{"formula": "YO(OH)", "sg": "P21/m", "case": "holes", "xc": "r2SCAN + SOC", "Seebeck coefficient at 300 K (doping 1e+18 per cm³) [μV/K]": 607, "Seebeck coefficient at 300 K (doping 1e+19 per cm³) [μV/K]": 410, "Seebeck coefficient at 300 K (doping 1e+20 per cm³) [μV/K]": 218, "Seebeck coefficient at 300 K (doping 1e+21 per cm³) [μV/K]": 61}
{"formula": "ditantalum pentoxide (Ta₂O₅)", "sg": "Cmcm", "case": "T/K = 300", "xc": "r2SCAN", "lattice thermal conductivity [W/(m K)]": 7.1, "isotopically pure lattice thermal conductivity [W/(m K)]": 7.1, "lattice thermal conductivity in 100 nm grains [W/(m K)]": 4.8, "lattice thermal diffusivity [mm²/s]": 3.3, "isochoric heat capacity [MJ/(m³ K)]": 2.17, "heat capacity weighted anharmonic linewidth percent of frequency": 2.4, "observed": "Ta2O5 (phase not stated): thermal conductivity 0.2 W/(m K) (thin film coating, photothermal displacement)"}